Calculated properties

We ran r²SCAN on FeMn3 (Pmmm) and found that its states at the Fermi level per eV per atom of its element (Mn 3d) is 0.44 and its states at the Fermi level per eV per atom of its element (Fe 3d) is 0.71.
When Th7Co3 (P63mc) is calculated with r²SCAN, the electrons per atom (filled shells, Th 6d) is 2.9, the band centre from the Fermi level (filled shells, Th 6d) is -1.86 eV, the electrons per atom (filled shells, Th 5f) is 0.5, the band centre from the Fermi level (filled shells, Th 5f) is -1.29 eV, the electrons per atom (filled shells, Co 3d) is 7.9 and the band centre from the Fermi level (filled shells, Co 3d) is -1.87 eV.
When PdRhTi2 (P4/mmm) is calculated with r²SCAN, the reflectance (450 nm) is 48 %, the reflectance (550 nm) is 50 %, the reflectance (633 nm) is 55 % and the reflectance (650 nm) is 56 %.
We ran r²SCAN on Al5InBa5 (P-6m2) and found that its plasma frequency is 2.24 eV, its rms Fermi velocity is 3.68 ×10⁵ m/s, its resistivity times mean free path is 39.4 ×10⁻¹⁶ Ω m², its lowest plasma frequency is 2.17 eV, its highest plasma frequency is 2.28 eV and its resistivity times mean free path along best axis is 38.3 ×10⁻¹⁶ Ω m².
When YbTl3Cl6 (P21/c) is calculated with r²SCAN+rVV10, the formation energy is -1.71 eV per atom.
When AlFeRh2 (P4/mmm) is calculated with r²SCAN, the permittivity at 633 nm (ε1) is 6.3 and the permittivity at 633 nm (ε2) is 30.
We ran r²SCAN+rVV10 on GaCuTe2 (P3m1) and found that its formation energy is -0.24 eV per atom. In experiments on GaCuTe2 (I-42d), the formation enthalpy is -168.2 kJ/mol.
We ran r²SCAN on Ti3Mo (Immm) (remark: metallic, and in good metals electrons carry most of the heat) and found that its electronic thermal conductivity by Wiedemann Franz at 300 K is 14 W/(m K), its bulk over shear modulus is 2.54, its longitudinal sound speed is 5.87 km/s, its transverse sound speed is 2.98 km/s, its mean sound speed is 3.34 km/s, its Debye temperature is 390 K and its minimum lattice thermal conductivity is 1.0 W/(m K). As measured, Ti0.75Mo0.25 (alloy, bcc (β), Im-3m) has a Debye temperature of 320 K (calorimetric, low-temperature specific heat).